DFT results

Crystal & System & Theory & Remark & Result \\
\hline
IrAl(001)/BaTiO3(001)/IrAl(001) capacitor (P4mm film, Ir-terminated electrodes) under short-circuit boundary conditions & 16 cation planes thick, ending in TiO2 below and BaO above, CsCl-type IrAl strained to fit the film, abrupt single-domain model, polarized toward the top interface, at the interface that the polarization points away from & r2SCAN+rVV10 & not checked against measurements; the electrode is strained by up to 6.2% & areal density of contacts between oxygen in the film and iridium in the electrode 12.7 per nm²; d_min(O_film–Ir_electrode) 2.07 Å; average O–Ir contact length (O in the film, Ir in the electrode) 2.07 Å; areal density of contacts between titanium in the film and iridium in the electrode 25.4 per nm²; d_min(Ti_film–Ir_electrode) 2.92 Å; average Ti–Ir contact length (Ti in the film, Ir in the electrode) 2.92 Å \\
tetragonal (P4mm) KNbO3(001) sandwiched between short-circuited Ir(001) electrodes & 17 cation planes thick, ending in NbO2, fcc Ir strained to fit the film, abrupt single-domain model, at the interface that the polarization points toward & r2SCAN+rVV10 & not checked against measurements & areal density of contacts between oxygen in the film and iridium in the electrode 12.7 per nm²; d_min(O_film–Ir_electrode) 2.10 Å; average O–Ir contact length (O in the film, Ir in the electrode) 2.10 Å; areal density of contacts between niobium in the film and iridium in the electrode 25.4 per nm²; d_min(Nb_film–Ir_electrode) 2.80 Å; average Nb–Ir contact length (Nb in the film, Ir in the electrode) 2.80 Å \\